Calculated properties

With r2SCAN on HSE06 geometries, we obtain for a carbon–silicon divacancy (V_C–V_Si) in 4H-carborundum (4H polytype, charge 0, spin 1, on the hexagonal site of Si and the quasi-cubic site of C, about Cs symmetry, nucleus: C with 4 Si at 1.88 to 1.91 Å, 2.97 Å from the atom with the most spin, mean of 2 alike) (remark: the ground state is unsure) a net spin on the atom (in its Voronoi cell) of 0.029 electrons.

Calculations on a substitutional tin atom paired with a silicon interstitial (Sn_Si–Si_i) in elemental silicon-I (charge +1, spin 1/2, about Cs symmetry, nucleus: Si with 4 Si at 2.35 to 2.36 Å, 4.5 Å from the atom with the most spin, mean of 2 alike) with PBEsol on HSE06 geometries (remark: this charge is never the stable one) yield a net spin on the atom (in its Voronoi cell) of 0.020 electrons.

With hybrid DFT (HSE06), we obtain for an interstitial tungsten atom (W_i) in baddeleyite-type hafnium(IV) oxide (charge +3, spin 1/2, about C1 symmetry, nucleus: Hf with 7 O at 2.04 to 2.25 Å, 3.86 Å from the atom with the most spin) a net spin on the atom (in its Voronoi cell) of 0.003 electrons and a net d spin on the atom (in its PAW sphere) of 0.003 electrons.

With r2SCAN on HSE06 geometries, we obtain for tantalum substituting for silicon (Ta_Si) in beta-trisilicon tetranitride (charge 0, spin 1/2, about Cs symmetry, nucleus: Si with 4 N at 1.69 to 1.77 Å, 2.97 Å from the atom with the most spin) a net spin on the atom (in its Voronoi cell) of 0.012 electrons.

Calculations on carbon substituting for oxygen paired with germanium substituting for silicon (C_O–Ge_Si) in low quartz (silicon(IV) oxide) (charge -1, spin 1/2, about C1 symmetry, nucleus: Si with 3 O at 1.63 to 1.65 Å and 1 C at 1.76 Å, 1.76 Å from the atom with the most spin) with hybrid DFT (HSE06) yield a net spin on the atom (in its Voronoi cell) of 0.039 electrons, a net s spin on the atom (in its PAW sphere) of -0.005 electrons, a net p spin on the atom (in its PAW sphere) of 0.001 electrons and a net d spin on the atom (in its PAW sphere) of 0.014 electrons.